Simulation summary

Crystal & Symmetry & Theory & Result & measured \\
\hline
AuK3S2 & R-3c & Boltzmann equation in r²SCAN & ratio of coherence conductivity κc to total lattice thermal conductivity κL at 300 K (BTE with the r2SCAN functional) 8.51 %; highest-to-lowest directional ratio of lattice thermal conductivity κl at 300 K obtained by solving the BTE with r2SCAN force constants 1.36; worst-direction phonon thermal conductivity kph at 300 K (Boltzmann transport, r2SCAN) 1.44 W/m·K; mean relative spectral width of the phonon modes at 300 K from Boltzmann transport theory at the r²SCAN level 3.17 %; r²SCAN-calculated mean κph at 300 K 1.6 W/m·K & - \\
CaAgF4 & I4/mcm & Boltzmann equation in r²SCAN & ratio of coherence conductivity κc to total lattice thermal conductivity κL at 300 K (BTE with the r2SCAN functional) 10.00 %; mean relative spectral width of the phonon modes at 300 K from Boltzmann transport theory at the r²SCAN level 3.00 % & - \\
andalusite (Al2O5Si) & - & Boltzmann equation in r²SCAN & ratio of coherence conductivity κc to total lattice thermal conductivity κL at 300 K (BTE with the r2SCAN functional) 6.92 %; highest-to-lowest directional ratio of lattice thermal conductivity κl at 300 K obtained by solving the BTE with r2SCAN force constants 1.95; worst-direction phonon thermal conductivity kph at 300 K (Boltzmann transport, r2SCAN) 7.53 W/m·K; mean fractional phonon linewidth ⟨Γ/ω⟩ at T = 300 K from r²SCAN 1.8 %; r²SCAN-calculated mean κph at 300 K 11.74 W/m·K & thermal conductivity = 7.57 W/(m K) (andalusite, 298 K, natural) \\
O15Ra5Ta4 & P-3m1 & Boltzmann equation in r²SCAN & ratio of coherence conductivity κc to total lattice thermal conductivity κL at 300 K (BTE with the r2SCAN functional) 13.95 %; highest-to-lowest directional ratio of lattice thermal conductivity κl at 300 K obtained by solving the BTE with r2SCAN force constants 1.40; smallest principal value of the lattice thermal conductivity tensor at 300 K calculated with the r²SCAN functional 2.21 W/m·K; mean relative spectral width of the phonon modes at 300 K from Boltzmann transport theory at the r²SCAN level 2.12 %; orientation-averaged phonon thermal conductivity at 300 K from r²SCAN Boltzmann transport calculations 2.80 W/m·K & - \\
NaO8V3 & P2_1/m & Boltzmann equation in r²SCAN+rVV10 & ratio of coherence conductivity κc to total lattice thermal conductivity κL at 300 K (BTE with the r2SCAN functional) 18.72 %; highest-to-lowest directional ratio of lattice thermal conductivity κl at 300 K obtained by solving the BTE with r2SCAN force constants 4.36; worst-direction phonon thermal conductivity kph at 300 K (Boltzmann transport, r2SCAN) 1.43 W/m·K; mean relative spectral width of the phonon modes at 300 K from Boltzmann transport theory at the r²SCAN level 3.33 %; average lattice thermal conductivity at 300 K (r2SCAN+rVV10) 3.22 W/m·K & - \\
YSbO4 & P-1 & Boltzmann equation in r²SCAN & ratio of coherence conductivity κc to total lattice thermal conductivity κL at 300 K (BTE with the r2SCAN functional) 7.72 %; highest-to-lowest directional ratio of lattice thermal conductivity κl at 300 K obtained by solving the BTE with r2SCAN force constants 1.49; smallest principal value of the lattice thermal conductivity tensor at 300 K calculated with the r²SCAN functional 4.34 W/m·K; mean relative spectral width of the phonon modes at 300 K from Boltzmann transport theory at the r²SCAN level 1.49 %; orientation-averaged phonon thermal conductivity at 300 K from r²SCAN Boltzmann transport calculations 5.61 W/m·K & - \\
N3VZn2 & Cmc2_1 & Boltzmann equation in r²SCAN & ratio of coherence conductivity κc to total lattice thermal conductivity κL at 300 K (BTE with the r2SCAN functional) 0.67 %; highest-to-lowest directional ratio of lattice thermal conductivity κl at 300 K obtained by solving the BTE with r2SCAN force constants 1.06; worst-direction phonon thermal conductivity kph at 300 K (Boltzmann transport, r2SCAN) 26.92 W/m·K; mean relative spectral width of the phonon modes at 300 K from Boltzmann transport theory at the r²SCAN level 1.28 %; r²SCAN-calculated mean κph at 300 K 27.6 W/m·K & - \\
AsCd2Sb3Sn2 & C2 & Boltzmann equation in r²SCAN+rVV10 & ratio of coherence conductivity κc to total lattice thermal conductivity κL at 300 K (BTE with the r2SCAN functional) 1.71 %; mean relative spectral width of the phonon modes at 300 K from Boltzmann transport theory at the r²SCAN level 1.98 % & - \\
Ca3O6Te & R-3 & Boltzmann equation in r²SCAN & ratio of coherence conductivity κc to total lattice thermal conductivity κL at 300 K (BTE with the r2SCAN functional) 4.16 %; highest-to-lowest directional ratio of lattice thermal conductivity κl at 300 K obtained by solving the BTE with r2SCAN force constants 1.08; smallest principal value of the lattice thermal conductivity tensor at 300 K calculated with the r²SCAN functional 8.50 W/m·K; mean relative spectral width of the phonon modes at 300 K from Boltzmann transport theory at the r²SCAN level 1.36 %; orientation-averaged phonon thermal conductivity at 300 K from r²SCAN Boltzmann transport calculations 8.92 W/m·K & - \\
CdHg2STe2 & Cmc2_1 & Boltzmann equation in r²SCAN+rVV10 & ratio of coherence conductivity κc to total lattice thermal conductivity κL at 300 K (BTE with the r2SCAN functional) 20.00 %; highest-to-lowest directional ratio of lattice thermal conductivity κl at 300 K obtained by solving the BTE with r2SCAN force constants 1.24; worst-direction phonon thermal conductivity kph at 300 K (Boltzmann transport, r2SCAN) 0.40 W/m·K; mean relative spectral width of the phonon modes at 300 K from Boltzmann transport theory at the r²SCAN level 7.10 %; orientation-averaged phonon thermal conductivity at 300 K from r²SCAN Boltzmann transport calculations 0.44 W/m·K & - \\
Ca2Ga2S5 & Pbca & Boltzmann equation in r²SCAN & ratio of coherence conductivity κc to total lattice thermal conductivity κL at 300 K (BTE with the r2SCAN functional) 56.40 %; mean relative spectral width of the phonon modes at 300 K from Boltzmann transport theory at the r²SCAN level 5.32 % & - \\
BaLa2O5Zn & I4/mcm & Boltzmann equation in r²SCAN & ratio of coherence conductivity κc to total lattice thermal conductivity κL at 300 K (BTE with the r2SCAN functional) 18.81 %; r2SCAN anisotropy ratio (max/min) of the lattice thermal conductivity κL at 300 K 1.17; smallest principal value of the lattice thermal conductivity tensor at 300 K calculated with the r²SCAN functional 2.39 W/m·K; mean fractional phonon linewidth ⟨Γ/ω⟩ at T = 300 K from r²SCAN 3.6 %; orientation-averaged phonon thermal conductivity at 300 K from r²SCAN Boltzmann transport calculations 2.52 W/m·K & - \\
InGa2Sb3 & Cc & Boltzmann equation in r²SCAN+rVV10 & ratio of coherence conductivity κc to total lattice thermal conductivity κL at 300 K (BTE with the r2SCAN functional) 0.87 %; highest-to-lowest directional ratio of lattice thermal conductivity κl at 300 K obtained by solving the BTE with r2SCAN force constants 1.09; worst-direction phonon thermal conductivity kph at 300 K (Boltzmann transport, r2SCAN) 12.90 W/m·K; mean relative spectral width of the phonon modes at 300 K from Boltzmann transport theory at the r²SCAN level 0.65 %; average lattice thermal conductivity at 300 K (r2SCAN+rVV10) 13.5 W/m·K & - \\
B3 AlP & - & Boltzmann equation in r²SCAN & ratio of coherence conductivity κc to total lattice thermal conductivity κL at 300 K (BTE with the r2SCAN functional) 0.00 %; highest-to-lowest directional ratio of lattice thermal conductivity κl at 300 K obtained by solving the BTE with r2SCAN force constants 1.00; worst-direction phonon thermal conductivity kph at 300 K (Boltzmann transport, r2SCAN) 106.58 W/m·K; mean relative spectral width of the phonon modes at 300 K from Boltzmann transport theory at the r²SCAN level 0.30 %; r²SCAN-calculated mean κph at 300 K 107.0 W/m·K & thermal conductivity = 92 W/(m K) (sphalerite, 300 K) \\
Al2SeSi & I-42d & Boltzmann equation in r²SCAN & ratio of coherence conductivity κc to total lattice thermal conductivity κL at 300 K (BTE with the r2SCAN functional) 0.79 %; highest-to-lowest directional ratio of lattice thermal conductivity κl at 300 K obtained by solving the BTE with r2SCAN force constants 1.06; worst-direction phonon thermal conductivity kph at 300 K (Boltzmann transport, r2SCAN) 17.34 W/m·K; mean relative spectral width of the phonon modes at 300 K from Boltzmann transport theory at the r²SCAN level 0.77 %; orientation-averaged phonon thermal conductivity at 300 K from r²SCAN Boltzmann transport calculations 18.05 W/m·K & - \\
SrTe2 & I4/mcm & Boltzmann equation in r²SCAN & ratio of coherence conductivity κc to total lattice thermal conductivity κL at 300 K (BTE with the r2SCAN functional) 5.67 %; highest-to-lowest directional ratio of lattice thermal conductivity κl at 300 K obtained by solving the BTE with r2SCAN force constants 1.19; worst-direction phonon thermal conductivity kph at 300 K (Boltzmann transport, r2SCAN) 1.49 W/m·K; mean relative spectral width of the phonon modes at 300 K from Boltzmann transport theory at the r²SCAN level 2.54 %; r²SCAN-calculated mean κph at 300 K 1.7 W/m·K & - \\